Calculated properties

Task: estimate the r2SCAN+rVV10 result for a C atom (in a molecule with no bond to the surface; bonded to 3 H and N; one of 8 alike) of intact adsorbed Zr(NMe2)4 on α-cristobalite SiO₂ (101) with a trimethylsiloxy grafting density of 2.4 nm⁻² and a surface OH density of 2.4 nm⁻² (coverage 0.61 per nm²) (remark: one of several forms of this termination).
Answer: smallest bond length d(C–H) 1.09 Å, longest C–H bond length 1.10 Å, C–N bond length 1.44 Å and height relative to the topmost heavy atom of the surface before adsorption 4.1 Å